{"compound": "VWO5", "space_group": "P1, triclinic", "method": "SCAN+rVV10", "net magnetic moment [μB per atom]": 0.14}
{"compound": "LiNd2O3H", "space_group": "Immm, orthorhombic", "system": "(0 1 0) surface plane, t_film = 5.5 Å", "method": "HSE06 hybrid DFT", "net magnetic moment [μB per atom]": 0.86}
{"compound": "Ti2Co", "system": "(001) surface slab, slab thickness ca. 10 Å, Miller indices {100} in the underlying cubic lattice, Nb substitution at the outermost Ti positions", "method": "WC", "net magnetic moment [μB per atom]": 0.00}
{"compound": "TiPt2", "system": "(010) surface slab, ca. 8 Å thick, outermost platinum exchanged for silver", "method": "WC", "net magnetic moment [μB per atom]": 0.19}
{"compound": "MnSi2", "system": "(001) surface slab, ca. 15 Å thick, outermost silicon exchanged for tin", "method": "DFT (PBEsol)", "net magnetic moment [μB per atom]": 0.09}
{"compound": "double perovskite La2ZnRhO6", "method": "r2SCAN meta-GGA", "net magnetic moment [μB per atom]": 0.10}
{"compound": "BaRuV2O8", "space_group": "P-3m1, trigonal", "system": "(10-10) surface plane, t_film = 9.5 Å", "method": "DFT (PBEsol)", "net magnetic moment [μB per atom]": 0.17}
{"compound": "CoPt3Cu3", "space_group": "R3m", "method": "DFT (PBEsol)", "net magnetic moment [μB per atom]": 0.24}
{"compound": "MnBiO4", "space_group": "I41/amd", "system": "(110) surface, 7.7 Å film", "method": "r²SCAN+rVV10", "net magnetic moment [μB per atom]": 0.33}
{"compound": "Sc3Mn2IrGe3", "space_group": "Amm2, orthorhombic", "method": "N12", "net magnetic moment [μB per atom]": 0.38}
{"compound": "Co3Zn", "space_group": "P-6m2, hexagonal", "system": "(11-20) surface plane, t_film = 5.0 Å", "method": "r²SCAN+rVV10", "net magnetic moment [μB per atom]": 1.39}
{"compound": "Ti3AlIr4Co16", "space_group": "P-43m", "method": "revTPSS", "remark": "doubtful", "net magnetic moment [μB per atom]": 1.07}